Q: What does GGA-PBE give for SiGe (Imm2)?
A: The unit-cell parameter a is 3.962 Å, the lattice constant b is 3.966 Å, the c is 16.76 Å, the ρ is 3.811 g/cm3 and the mean nearest-neighbour distance is 2.410 Å.

Q: What does GGA-PBE give for HgZnTe2 (R3m) (under biaxial strain of +1.2% in the (11-20) plane)?
A: The unit-cell parameter a is 4.567 Å, the c is 22.55 Å, the ρ is 6.445 g/cm3, the mean nearest-neighbour distance is 2.745 Å, the shortest bond length from Hg to its first coordination sphere is 2.851 Å and the largest Hg–ligand distance in the first coordination shell is 2.873 Å.

Task: estimate the GGA-PBEsol result for SiO2 (Fd-3m) (+1% biaxial strain in the (111) plane).
Answer: unit-cell parameter a 7.462 Å, ρ 1.922 g/cm3, mean nearest-neighbour distance 1.613 Å, shortest bond length from Si to its first coordination sphere 1.609 Å, largest Si–ligand distance in the first coordination shell 1.618 Å and out-of-plane strain ε⊥ for the (111) orientation -0.729 %
Experimentally, unstrained SiO2 (α-cristobalite (cubic), Fd-3m) has a = 7.16 Å (high-temperature cubic form). Experimentally, unstrained SiO2 (β-cristobalite (high), Fd-3m) has a density of 2.2 g/cm³ (high-temperature phase).

Task: estimate the DFT-LDA result for TaWCo6 (P-6m2) (under biaxial strain of -0.75% in the (0001) plane).
Answer: unit-cell parameter a 4.995 Å, c 4.055 Å, ρ 13.62 g/cm3, mean nearest-neighbour distance 2.417 Å, shortest bond length from W to its first coordination sphere 2.499 Å and largest W–ligand distance in the first coordination shell 2.517 Å